DFT results

r²SCAN gives zirconium oxide (ZrO2) (Pca21, #29) (polar o-phase (b < c < a setting), uniaxial tensile stress along [010], lateral stresses relaxed) a bond distance r_Zr–O (bond with the largest elongation, ε_tensile = 0%) of 2.038 Å, a bond distance r_Zr–O (bond with the largest elongation, ε_tensile = 1%) of 2.047 Å, a bond distance r_Zr–O (bond with the largest elongation, ε_tensile = 2.5%) of 2.060 Å, a bond distance r_Zr–O (bond with the largest elongation, ε_tensile = 5%) of 2.086 Å, a bond distance r_Zr–O (bond with the largest elongation, ε_tensile = 7.5%) of 2.121 Å and a bond distance r_Zr–O (bond with the largest elongation, ε_tensile = 10%) of 2.168 Å.